Compound	System	Theory	Remark	Initial-state O 1s binding-energy shift (relative to its element's mean in the defect-free film) [eV]	Initial-state O 1s binding-energy shift (relative to the same atom without the defect) [eV]
amorphous In-Zn oxide (In:Zn = 1:3)	O atom (bonded to 2 In and 2 Zn; to 2 In and 1 Zn without the defect; 2.97 Å from the defect) at interstitial H (charge -1; as a hydroxyl; nearest metals Zn at 2.4 Å, Zn at 2.4 Å, In at 2.5 Å, In at 2.6 Å and Zn at 3.4 Å)	r2SCAN	not checked against measurements; a learned potential made the glass; it may ionize in a larger cell; metals trap two of the electrons, and in HSE06 such forms are almost never as stable as charge +1; without the cell's charged background, about 0.2 eV higher per unit of positive charge; with the core hole its sign may differ	-0.24	0.00
amorphous InGaZnO4 (cooled at 270 K/ps)	O atom (bonded to 2 In, 1 Ga and 1 Zn; 3.24 Å from the defect) at an O vacancy (charge 0; the missing O was bonded to 2 In and 2 Zn; nearest metals Zn at 1.5 Å, Zn at 1.9 Å, In at 1.9 Å, In at 2.4 Å and Ga at 3.5 Å)	r2SCAN	not checked against measurements; a learned potential made the glass; with the core hole its sign may differ	-0.08	0.03
amorphous 5:1:3 indium-gallium-zinc oxide	O atom (bonded to 2 In and 1 Ga; 3.61 Å from the defect) at an O vacancy holding one H (charge -1; as H on metal; the missing O was bonded to 1 Ga and 2 Zn; nearest metals Zn at 2.0 Å, Zn at 2.0 Å, Ga at 2.1 Å, In at 2.6 Å and Ga at 3.3 Å)	r2SCAN	not checked against measurements; a learned potential made the glass; metals trap two of the electrons, and in HSE06 such forms are almost never as stable as charge +1; without the cell's charged background, about 0.2 eV higher per unit of positive charge; with the core hole its sign may differ	-0.28	-0.04
amorphous In-Ga-Zn oxide (In:Ga:Zn = 1:1:2)	O atom (bonded to 2 In and 1 Zn; 3.86 Å from the defect) at an O vacancy holding one H (charge +1; as H on metal; the missing O was bonded to 1 In, 1 Ga and 2 Zn; nearest metals Zn at 1.6 Å, In at 2.0 Å, Ga at 2.5 Å, Zn at 3.1 Å and Zn at 3.3 Å)	r2SCAN	not checked against measurements; a learned potential made the glass; includes a lasting rearrangement of the glass; without the cell's charged background, about 0.2 eV higher per unit of positive charge; with the core hole its sign may differ	-0.17	-0.23